O-site vacancy in the amorphous phase of InGaZnO4, O coordination 2 Ga + 1 Zn, mean of 6 sites
functional: DFT-HSE06
remark: a learned potential made the glass; probably too shallow; leaves out levels buried in the valence band; some of its traps are shallow in r2SCAN, and may ionise in a larger cell
occupied defect Kohn–Sham eigenvalue relative to the CBM, charge 0: -1.31 eV

freestanding (100)-oriented film of rocksalt MgO (Fm-3m, 4 cation layers thick), clean slab
functional: r2SCAN+rVV10
remark: not checked against measurements
diagonal component of the surface stress tensor along the 2.96 Å cell edge (tension positive): 3.51 N/m
diagonal component of the surface stress tensor perpendicular to the 2.96 Å lattice vector (tension taken as positive): 3.51 N/m
absolute value of the shear surface stress τxy with x parallel to the 2.96 Å lattice vector: 0.00 N/m

α-cristobalite SiO2(101) surface with 4.9 single silanol groups per nm², band of the O-H stretch of OH bonded to Si (the higher in wavenumber of 2 such; one mode per cell) at the reacting site after the step O-H* + SiH2I2 → O-SiH2I* + HI, 1.6 nm² supercell
functional: DFT-PBEsol
remark: not checked against measurements; the product may have lower forms; rough, from few k-points
infrared band strength per cell, summed over the two in-plane axes: 1.8 km/mol

H interstitial in the (211) twin boundary of MoSi2 with the C11b structure, Γ = 1/0.85 atoms/nm²
functional: RPBE
remark: not checked against measurements
most negative segregation energy from an interstitial site in bulk MoSi2 (negative if segregation is favoured): -0.73 eV

reaction SF4(g) + e⁻ → SF3⁻(g) + F(g)
functional: CCSD(T)//ωB97X-D3(BJ)
remark: not checked against measurements
thermochemical onset at 0 K: 1.07 eV

rearranged form of bare monoclinic HfO2(001), after replacing 11.4 O per nm² by S, reaction O(surface) + H2S(g) → S(surface) + H2O(g), surface unit cell of 1.05 nm²
functional: r2SCAN+rVV10
remark: not checked against measurements; a rebuilt layer, which a real surface needn't reach
mean differential reaction energy over the range from zero to this coverage: 0.38 eV
average reaction energy from 8.5 per nm² to this coverage: 0.86 eV

gaseous CoI(CO)⁺, quartet, cation of: carbonyliodocobalt
functional: ωB97X-D3(BJ)
remark: a ground state's spin is unsure
ZPE: 0.222 eV
lowest harmonic vibrational frequency: 45 cm-1
highest ν_harm: 2332 cm-1

Si(100)-(2×1) with H-Si-Si-H surface dimers (one H per dimer atom), reaction Si-H* + RuO4 → Si-(RuO4·H)*, 1.18 nm² surface unit cell
functional: optB88-vdW//r2SCAN+rVV10
remark: r2SCAN+rVV10 missed its lab check on barriers; a lower path may exist
saddle-point energy relative to the isolated reactants: -0.33 eV

rutile-structured TiO2 with Ti-site Ge substitution (1 in 8 f.u.), commensurately strained (110) thin film on IrO2, film space group Cm, ideal rutile frame with b ≥ a
functional: DFT-PBEsol
remark: not checked against measurements; for one orientation of the dopants
unit-cell dimension a: 4.470 Å
b: 4.470 Å
unit cell parameter c: 3.154 Å
volume per formula unit: 31.51 Å³
maximum angular distortion of the unit cell from 90°: 0.2 deg

4H-silicon carbide [P63mc, hexagonal], V_Si–F_i pair, 4H polytype, charge -2, spin 1/2, on the quasi-cubic site of Si, about Cs symmetry, nucleus: C with 4 Si at 1.86 to 1.90 Å, 2.86 Å from the atom with the most spin, mean of 2 alike
functional: r2SCAN on HSE06 geometries
site spin magnetisation (Voronoi-cell integration): 0.035 electrons

bare Co(0001), Cl atom (bonded to 3 Co of the surface) of the adsorbed product of the step MoOCl4 → MoOCl3* + Cl*, coverage 1.19 per nm²
functional: r2SCAN+rVV10
remark: the product may have lower forms
distance from Cl to the nearest surface Co atom: 2.32 Å
length of the longest bond from chlorine to surface cobalt: 2.37 Å
height h above the top non-H atom of the adsorbate-free slab: 1.9 Å

amorphous Si3N4 with 4.3×10¹⁴ cm⁻² NH2 and 4.3×10¹⁴ cm⁻² NH, H2O adsorbed on a full inhibitor layer of benzenethiol (bound by PhSH + NH2* → C6H5S* + NH3; 3.4 per nm²), 1.16 nm² surface unit cell
functional: r2SCAN+rVV10
remark: one patch of a glass that a learned potential made; the slab has a lower form
d_min(O_molecule–H_surface): 1.78 Å
d_min(H_molecule–S_surface): 2.18 Å
sum of the Bader net atomic charges over the adsorbed molecule: -0.03 e

bare W(110), tetrakis(dimethylamido)hafnium adsorbed on a full inhibitor layer of benzenethiol (bound by PhSH → C6H5* + S* + ½ H2; 2.0 per nm²), less one molecule per cell,, 1.48 nm² cell, gas at 10 Pa
functional: transition-state theory on optB88-vdW//r2SCAN+rVV10
remark: not checked against measurements; with estimated vibrations
lg θeq for molecular adsorption at 250 °C, with no reactions considered: -5.2

parallel bilayer of BN with its upper layer shifted 1/6 of the cell's long diagonal from Ab Ab stacking, sites lettered from the bottom, anions in capitals, Ab Bc is at 1/3
functional: r2SCAN+rVV10
remark: not checked against measurements
energy relative to Ab Bc stacking: 15.53 meV per unit cell
vertical separation between the closest atomic planes of neighboring layers: 3.438 Å
potential step ΔV (upper minus lower vacuum): 27.2 mV

180° ferroelectric domain wall parallel to (100) in the polar orthorhombic (Pca2_1) phase of ZrO2, tetragonal mode keeps its sign, polar-layer registry maintained, lattice strain of 0% in a and -3% in b, normal to the polar direction
functional: DFT-PBEsol
remark: not checked against measurements
domain wall energy density: 270 mJ/m²
barrier to translate the whole wall by one step with each O remaining in its original cation tetrahedron: 78.6 mJ/m²
polarization step across the wall, oxygen staying in its cation tetrahedron: 121.6 μC/cm²

SiH(NMe2)3 adsorbed on bare CoSi2(111), ending in a Si-Co-Si trilayer, associative (non-dissociative) adsorption at 0.91 nm⁻²
functional: rev-vdW-DF2
remark: at best metastable, as a reacted form is lower in r2SCAN+rVV10
shortest adsorbate–surface N–Si distance: 2.15 Å